First-principles data

Formula; Space group; Case; Functional; Remark; Result
RhPdPb4; I422; -; r2SCAN+rVV10; -; magnetic moment per atom 0.00 μ_B/atom
tetragonal ordered ZnTe₀.₅Se₀.₅; #115; -; r2SCAN+rVV10; -; atomic volume 25.2 Å³ per atom
tetragonal zirconium palladium silicide Zr₄PdSi; #124; -; r2SCAN; -; "density ρ 6.97 g/cc; decomposition energy (negative if stable) 32 meV per atom; energy of cohesion 5.88 eV per atom; N(E_F) 0.64 per eV per atom"
orthorhombic calcium scandium oxide CaSc₂O₄; #62; neutral missing calcium atom (v(Ca)); r2SCAN; -; ΔM_tot per vacancy 1.05 μ_B
Li7CuMg48Sc8O64; I4/mmm; -; r2SCAN; -; "density ρ 3.68 g/cc; decomposition energy (negative if stable) 33 meV per atom; energy of cohesion 5.42 eV per atom"
orthorhombic calcium zinc silicide Ca₄Zn₃Si (001) surface; #25; -; RPBE; -; E_ads(N) from RPBE -0.73 eV
Ti2CuSi2; C2/m; (112) surface; r2SCAN; -; WF 4.65 eV
tetragonal MgAl₂GeN₄; #121; -; HSE06; -; "HSE06 Fermi surface complexity factor for electrons 2.9; HSE06 electron effective mass along the lightest direction 0.36 m_e; HSE06 electron effective mass along the heaviest direction 0.64 m_e; min[E_CB2(k) − E_CB1(k)] for k near the CBM (HSE06) 0.02 eV; assured N_v*K* for electrons (HSE06) 1.9; assured conduction-band density of states effective mass at the HSE06 level 0.69 m_e"
trigonal intermetallic CoCu; #156; -; r2SCAN; -; ΔH_f 0.04 eV per atom
orthorhombic lutetium molybdenum oxide LuMoO₃; #62; -; r2SCAN+U; -; magnetic moment per atom 0.00 μ_B/atom
cubic iron nickel nitride Fe₃Ni₂N (211) surface; #213; -; r2SCAN+rVV10; -; WF 4.40 eV
Zn4Te3Se; P-43m; interstitial Al; a hydrogen-like model (on r2SCAN+rVV10's band mass); a hydrogen-like estimate; donor transition level below the conduction band minimum 0.02 eV